Computed values

| crystal | symmetry | functional | theoretical Eg (direct) [eV] | bandgap calculated with spin–orbit coupling (SOC) [eV] | theoretical minimum direct band gap with spin-orbit coupling [eV] |
|---|---|---|---|---|---|
| Rb2Au2ZrTe4 | C222, orthorhombic | HSE06 hybrid DFT | 1.98 | 1.79 | 1.97 |
| Fr2LiGaF6 | P-3m1, trigonal | HSE06 hybrid DFT | 8.26 | 7.73 | 7.73 |